Simulation summary

| Formula | Symmetry | System | Functional | Remark | Result |
|---|---|---|---|---|---|
| FrCsAt2 | P4/mmm | (001) in-plane biaxial strain of -1.6% | DFT-LDA | - | theoretical VBM–CBM gap 2.40 eV |
| TiCrRu5Ir | Amm2 | P = 16 GPa | DFT (r2SCAN) | - | lattice parameter a 3.712 Å; b lattice parameter 7.491 Å; lattice parameter c 7.472 Å; density 12.74 g/cc; mean nearest-neighbor separation 2.571 Å; shortest Cr nearest-neighbour distance 2.542 Å |
| Ag2AlBSe4 | I-4 | - | DFT (PBEsol) | - | lattice parameter a 5.759 Å; lattice parameter c 10.27 Å; density 5.553 g/cc; mean nearest-neighbor separation 2.247 Å; mean shortest distance from Se to any other atom 2.070 Å |
| MoCr5 | C2/m | - | DFT (PBEsol) | - | N(E) within ~0.2 eV of E_F 0.716 states/eV per atom; shear modulus (VRH average) 123.8 GPa; polycrystalline Young's modulus (Hill) 323.3 GPa; ν_H 0.305; polycrystalline P-wave velocity 7.311 km s⁻¹; polycrystalline transverse sound velocity 3.869 km s⁻¹ |
| Cs2GeCl5Br | I4mm | +1.6% uniaxial deformation along [110] | HISS | without LO-TO splitting | highest Γ-point phonon frequency 321 cm-1 |
| Mg2LaTaO6 | R-3 | - | GAM | without LO-TO splitting | highest Γ-point phonon frequency 728 cm-1 |
| PbSbO2I | Cmcm | - | DFT (PBEsol) | - | bulk modulus 48 GPa |
| Bi4S4I3Cl | Cm | - | rVV10 | - | theoretical lowest direct band-gap energy E_dir 1.546 eV |
| titanite-type CaGe2O5 | C2/c | (001) in-plane biaxial strain of +2% | DFT (r2SCAN) | - | elastic strain energy 7.287 meV atom⁻¹; average in-plane stress (tensile positive) 4.958 GPa |
| Rb2ZrCl4Br2 | I4/m | - | DFT-LDA | - | formation energy per atom -2.09 eV per atom |
| Li2ScBiTe4 | P2/m | - | DFT (PBEsol) | doubtful | static dielectric constant 39.0 |
| BaSrNb4O12 | P2/m | - | DFT (PBEsol) | - | cell volume per atom 13.4 Å³/atom |
| KNa2Au3SbP | R3m | - | PET-OMat-S+D3(BJ) (machine-learned potential) | - | shear modulus (VRH average) 13.06 GPa; polycrystalline Young's modulus (Hill) 34.87 GPa; elastic stiffness constant C11 51.70 GPa; elastic stiffness constant C12 27.83 GPa; elastic stiffness constant C13 24.60 GPa; elastic stiffness constant C33 59.00 GPa |
| Pd2PtSn4 | C2/m | - | hybrid DFT (HSE06) | - | theoretical VBM–CBM gap 0.00 eV |
| CsKPbF6 | P3m1 | -3% biaxial strain in the (0001) plane | hybrid DFT (HSE06) | - | theoretical lowest direct band-gap energy E_dir 5.670 eV |
| K2GeMoN4 | I-4 | - | DFT (r2SCAN) | without LO-TO splitting | highest Γ-point phonon frequency 1029 cm-1 |
| FrAu3S2 | P-3m1 | - | SCAN+rVV10 | - | cell volume per atom 28.7 Å³/atom |
| PtSSe | C2/m | - | optPBE-vdW | - | cell volume per atom 22.5 Å³/atom |
| Zr6Cr3Ir2Pd | Cmmm | - | DFT (PBEsol) | - | polycrystalline P-wave velocity 5.069 km s⁻¹; polycrystalline transverse sound velocity 2.532 km s⁻¹; Debye temperature from elastic constants 329.4 K |
| Cd2ZnTe3 | P3m1 | - | hybrid DFT (HSE06) | - | theoretical VBM–CBM gap 1.55 eV |
| NbMo2Se2Te4 | P3m1 | -4.5% biaxial strain in the (0001) plane | r²SCAN+rVV10 | - | lattice parameter a 3.355 Å; lattice parameter c 21.61 Å; density 7.514 g/cc; mean nearest-neighbor separation 2.654 Å; shortest Se nearest-neighbour distance 2.575 Å; distance from selenium to the furthest atom in its first coordination sphere 2.578 Å |
| Ba3Hf2PbO9 | P-3m1 | - | DFT (PBEsol) | doubtful | hole effective mass m_h* harmonically averaged over directions 1.198 mₑ |
| CsAuH3 | I4/mmm | - | DFT (r2SCAN) | - | static dielectric constant 7.6 |
| NaH2N | C2 | - | CAM-B3LYP | - | theoretical lowest direct band-gap energy E_dir 6.390 eV |